{"compound": "MgHgS2", "space_group": "R-3m", "method": "r2SCAN shifted to the HSE06 gap", "calculated onset above band gap [eV]": 0.49, "onset of direct absorption at 10 per μm [eV]": 3.78, "direct absorption at 589 nm [per μm]": 0.00, "efficiency of an ideal solar cell 0.5 μm thick by direct absorption [%]": 3.3}
{"compound": "TiRuC", "space_group": "P-62m", "system": "99Ru Mössbauer spectrum", "method": "DFT (r2SCAN)", "isomer shift against Ru metal (Ru) [mm/s]": -0.23, "quadrupole coupling (Ru) [mm/s]": 0.26, "field gradient Vzz (Ru) [×10²¹ V/m²]": 3.37, "field gradient's asymmetry (Ru)": 0.05}
{"compound": "Sc6Sn2CO", "space_group": "Fm-3m", "method": "DFT (r2SCAN)", "interband ε2 (3 eV)": 16, "interband ε2 (5 eV)": 9.1}
{"compound": "vacancy-ordered double perovskite Cs2PtCl6", "method": "r2SCAN+rVV10", "field gradient Vzz (Cs) [×10²¹ V/m²]": 0.00, "field gradient Vzz (Pt) [×10²¹ V/m²]": 0.00, "field gradient Vzz (Cl) [×10²¹ V/m²]": 27.3, "field gradient's asymmetry (Cl)": 0.00, "quadrupole coupling size (Cl) [MHz]": 53.9, "highest NQR line (Cl) [MHz]": 26.9}
{"compound": "NpNbO4", "space_group": "C2/c", "method": "DFT (r2SCAN)", "hole mass (at 9° from a) [m_e]": 7.0, "hole mass (at 9° from the normal to the ab plane) [m_e]": 14}
{"compound": "CaPuF6", "space_group": "Fm-3m", "method": "r2SCAN shifted to the HSE06 gap", "refractive index at long wavelengths": 1.38, "electronic permittivity": 1.91, "refractive index at 589 nm": 1.39, "Abbe number": 78, "onset of direct absorption at 1 per μm [eV]": 7.46, "calculated onset above band gap [eV]": 3.39}
{"compound": "Sr2MnHfO6", "space_group": "Fm-3m", "method": "hybrid DFT (HSE06)", "calculated least direct gap [eV]": 3.46, "calculated band gap with spin-orbit coupling [eV]": 3.46}
{"compound": "NiGa2GeO6", "space_group": "C2/c", "method": "r2SCAN+U", "electrons per atom (filled shells, Ni 3d)": 8.2, "band centre from the valence band top (filled shells, Ni 3d) [eV]": -2.22, "electrons per atom (filled shells, Ga 4s)": 0.5, "band centre from the valence band top (filled shells, Ga 4s) [eV]": -6.39, "electrons per atom (filled shells, Ga 4p)": 0.8, "band centre from the valence band top (filled shells, Ga 4p) [eV]": -4.26}
{"compound": "MgNi6As4", "space_group": "P-6m2", "method": "DFT (r2SCAN)", "electrons per atom (filled shells, Ni 3d)": 8.9, "band centre from the Fermi level (filled shells, Ni 3d) [eV]": -2.30, "electrons per atom (filled shells, As 4s)": 1.7, "band centre from the Fermi level (filled shells, As 4s) [eV]": -12.42, "electrons per atom (filled shells, As 4p)": 3.9, "band centre from the Fermi level (filled shells, As 4p) [eV]": -4.95}
{"compound": "Pu(HPO3)2", "space_group": "P-3m1", "method": "r2SCAN+rVV10", "largest spin moment within a sphere [μB]": 3.54}
{"compound": "MgZnSi2P4", "space_group": "I-4", "method": "DFT (r2SCAN)", "electron density of states mass [m_e]": 0.36, "effective density of conduction states at 300 K [per cm³]": 5.4e+18, "distance to the next conduction band [eV]": 0.70, "hole mass [m_e]": 0.54, "hole density of states mass [m_e]": 0.56, "effective density of valence states at 300 K [per cm³]": 1.1e+19}
{"compound": "Mn2Fe3Sn(PO4)6", "space_group": "P1", "method": "r2SCAN+U", "sizes of spin moments (with spin-orbit coupling, Fe) [μB]": 3.99, "net spin moment (with spin-orbit coupling) [μB per formula unit]": 14.00}